TiTaVCo3Ge2Bi (Cm) | r2SCAN | magnetization M: 0.00 μ_B/atom
orthorhombic Mg2ZnBeTe4 (No. 31) | r2SCAN | magnetization M: 0.00 μ_B/atom
Ba2PdSe (R-3m) | r²SCANh | magnetization M: 0.00 μ_B/atom
orthorhombic Sc2Zr17Cu6Ga3Si25S4 (No. 38) | r2SCAN | magnetization M: 0.00 μ_B/atom
tetragonal Ca3Pd4Pb13 (No. 131) | r2SCAN | magnetization M: 0.00 μ_B/atom
Ti3Au4C2 (R-3m) | r2SCAN | magnetization M: 0.00 μ_B/atom
triclinic CsBiO(SO4) (No. 2) | r2SCAN | magnetization M: 0.00 μ_B/atom
InAs3O9 (P21/c) | HSEsol | magnetization M: 0.00 μ_B/atom
tetragonal Nb2Au (No. 129) | rev-vdW-DF2 | magnetization M: 0.00 μ_B/atom
tetragonal CsBS4 (No. 130) | r²SCAN+rVV10 | magnetization M: 0.00 μ_B/atom
SrAl2Si2C4 (P4/m) | r²SCANh | magnetization M: 0.00 μ_B/atom
orthorhombic Ba3SbN (No. 63) | r2SCAN | magnetization M: 0.00 μ_B/atom
tetragonal Nb3MoTe2 (No. 99) | rev-vdW-DF2 | magnetization M: 0.00 μ_B/atom
triclinic Sc9Ti2Ta2C11 (No. 2) | r2SCAN (remark: the magnetic order is undecided) | magnetization M: 0.04 μ_B/atom
tetragonal ordered PbHf0.25Ti0.75O3 (No. 107) | r2SCAN | magnetization M: 0.00 μ_B/atom
rhombohedral NiTiW3O12 (No. 148) | HSE06 (remark: the magnetic order is undecided) | magnetization M: 0.12 μ_B/atom